Compound & Space group & Case & Functional & Result & lab value \\
\hline
AlB$_{5}$N$_{6}$ & Cm & - & LAK & computed largest gap near E$_{F}$ 5.687 eV; computed HOMO-LUMO energy gap ΔE$_{HL}$ 5.687 eV & - \\
Sn$_{2}$PtS$_{3}$Se$_{3}$ & Cm & - & rVV10 & harmonic average of the effective mass of holes over crystal directions 0.368 m_e & - \\
L10 AuAg & - & (101) surface, film thickness 12.0 Å & MACE-MPA-0 (machine-learned potential) & surface energy γ 0.67 J/m2 & - \\
α-Al$_{2}$O$_{3}$ & - & (0001) surface, film thickness 8.7 Å & HSE06@PBE & computed bandgap energy 6.37 eV & bulk Al2O3 (α, R-3c): band gap = 8.7 eV (single crystal) \\
AlN & F-43m & - & PET-OMat-S (machine-learned potential) & Voigt–Reuss–Hill shear modulus 125.3 GPa; polycrystalline Young's modulus (Hill) 308.1 GPa; elastic constant C$_{11}$ 289.7 GPa; elastic constant C$_{12}$ 140.4 GPa; elastic constant C$_{44}$ 177.2 GPa; VRH Poisson's ratio 0.230 & AlN (P63mc): shear modulus = 137 GPa (ceramic, 298 K), Young's modulus = 300 GPa (ceramic, 95% purity, zero open porosity), Poisson's ratio = 0.237 (ceramic, sintered, 4-6 um grains, 1-2% voids) \\
Ta$_{2}$V$_{3}$CN$_{4}$ & I4/mmm & - & r2SCAN & density of states within about 0.2 eV of the Fermi energy 0.601 states/eV per atom & - \\
K & Im-3m & - & PBE & density of states within about 0.4 eV of the Fermi energy 0.785 states/eV per atom & - \\
CaF2 & I4/mmm & neutral F interstitial, under +1.5% of biaxial strain in the (001) plane, 24-atom cell, Ca-rich & PBEsol & E$_{f}$ 6.96 eV & - \\
NbMoIr$_{2}$Si$_{2}$ & Pmc2$_{1}$ & - & PBE & density of states within about 0.4 eV of the Fermi energy 0.531 states/eV per atom; degree of spin polarisation around E$_{F}$ 3.59 %; highest spin moment of any atom 0.398 μB & - \\
Y$_{3}$InP$_{4}$ & Pm$\bar{3}$m & neutral Y on the In site, 32-atom simulation cell, with respect to the elemental phases & PBEsol & E$_{f}$ -3.64 eV & - \\
Hf2Zr2S4Te3Se & - & sheet & SevenNet-0 (machine-learned potential) & mixing energy relative to isostructural HfZrS$_{2}$Se$_{2}$ and HfZrS$_{2}$Te$_{2}$ sheets -8.911 meV per atom & - \\
PbFCl-type CaHBr & - & two-dimensional (2D) nanosheet, 2-layer & PBEsol+D3(BJ) & ionization potential (IP) 6.96 eV & - \\